First-principles data

interstitial B near the interface of HfO2/SiO2 on Si(001) (model 2), 0.0 Å into the amorphous SiO2 from interface 3, the second interface of SiO2 with HfO2, bonded to 2 O at charge +3, bonded to 2 Hf + 1 O at charge -1 / HSE06 hybrid DFT (remark: one site in one model; one charge is only metastable; includes a wider rearrangement of the stack; the defect moves or rebonds away from this site; not converged with the cell's size; its depth differs with its charge; this method missed its lab check) / (+1/0) charge transition level above the Si VBM: 3.39 eV / EC − Et (+1/0, Si): -2.27 eV / ε(+1/0) − E_VBM, a-HfO2: 6.14 eV / (+1/0) charge transition level below the CBM of amorphous HfO2: -0.58 eV / ε(+1/0) − E_VBM, a-SiO2: 6.98 eV / (+1/0) charge transition level below the CBM of amorphous SiO2: 0.50 eV
interstitial oxygen near the SiO2/Si(111) heterointerface, 0.6 Å into the Si from interface 1, bonded to 2 Si at charge 0, bonded to 2 Si at charge -2 / HISS (remark: one site in one model; one charge is only metastable; its rebonding leaves an atom further out short of a bond; the same calculation in HSE06 missed its lab check) / (0/-1) charge transition level above the Si VBM: 4.13 eV
interstitial hydrogen near the Si3N4/Si(001) heterointerface, 1.5 Å into the amorphous Si3N4 from interface 2, bonded to 1 N at charge +1, bonded to 1 Si at charge -1 / TASK (remark: one site in one model; its depth differs with its charge; the same calculation in HSE06 missed its lab check) / (+1/-1) charge transition level above the Si VBM: 1.00 eV